Computed values

compound, space group, theory, remark, result
LaY2Cu2Al7, R-3m, DFT (r2SCAN), -, ⟨q_Bader⟩(La) 1.35 e; ⟨q_Bader⟩(Y) 1.41 e; ⟨q_Bader⟩(Cu) -1.49 e; ⟨q_Bader⟩(Al) -0.17 e
K3ScCr2Se6, C2/m, DFT (r2SCAN), -, total magnetic moment per atom 0.50 μ_B/atom
Zr3Ru2Ga4, C2/m, DFT (r2SCAN), -, heat of formation -0.59 eV/atom
trigonal GdGeSbO6, P312, DFT (r2SCAN), -, ⟨q_Bader⟩(Gd) 2.30 e; ⟨q_Bader⟩(Ge) 2.54 e; ⟨q_Bader⟩(Sb) 3.07 e; ⟨q_Bader⟩(O) -1.32 e
orthorhombic Sr3Ga11, Immm, DFT (r2SCAN), -, worst-axis ρ_0λ 22.0 ×10⁻¹⁶ Ω m²
hexagonal WFeB, P-62m, DFT (r2SCAN), -, total magnetic moment per atom 0.00 μ_B/atom
rhombohedral Mg4Pt2Ag, R-3m, DFT (r2SCAN), "metallic, and in good metals electrons carry most of the heat", B/G 2.53; longitudinal elastic wave velocity (v_l) 4.15 km/s; sound velocity v_T (shear mode) 2.11 km/s; v_m 2.37 km/s; Debye temperature θ_D 269 K; theoretical minimum κ_L 0.68 W/m-K
ZrTaGa2, Pnma, DFT (r2SCAN), -, density of states at the Fermi level with spin-orbit coupling 0.41 per eV per atom
monoclinic Ca2YPtO6, P21/c, DFT (r2SCAN), -, partial DOS of Ca 3d states at E_F per eV and Ca atom 0.059; partial DOS of Y 4d states at E_F per eV and Y atom 0.037; partial DOS of Pt 5d states at E_F per eV and Pt atom 1.64; partial DOS of O 2p states at E_F per eV and O atom 0.41
6H-barium ruthenate, P63/mmc, DFT (r2SCAN), -, electronic density of states at the Fermi level N(E_F) 0.24 per eV per atom
orthorhombic Ni2CoV2O8, Cmce, r2SCAN+U, -, elastic stiffness constant C11 214 GPa; elastic stiffness constant C12 90.1 GPa; elastic stiffness constant C13 92.2 GPa; elastic stiffness constant C22 248 GPa; elastic stiffness constant C23 94.0 GPa; elastic stiffness constant C33 233 GPa
C17H12Cl2N2O2Pb, P-1, r2SCAN+rVV10, -, "6p orbital population per Pb atom (occupied states) 1.0; lead 6p band centre (filled states only, valence band top at zero) -2.60 eV; 2p orbital population per C atom (occupied states) 2.8; carbon 2p band centre (filled states only, valence band top at zero) -5.07 eV; 2p orbital population per O atom (occupied states) 4.7; oxygen 2p band centre (filled states only, valence band top at zero) -3.00 eV"